DFT results

With DFT (r2SCAN), we obtain for Cs4Hg3Zn3Si2Se12 (space group C2/c) an enthalpy of formation of -0.85 eV atom⁻¹. With DFT (r2SCAN), we obtain for PbW2O6 (space group Fm-3m) a r2SCAN resistivity of a square wire of width 8 nm at 300 K of 18.1 uOhm cm. Calculations on tetragonal ordered TlGa0.5Al0.5Te2 (space group I-42m) with hybrid DFT (HSE06) yield a theoretical band gap of 0.96 eV. Calculations on monoclinic TaON (space group P21/c) (wavelength: 193) with hybrid DFT (HSE06) yield an index of refraction at λ = 193 nm (HSE06) of 2.25 and a HSE06 birefringence at 193 nm of 0.305.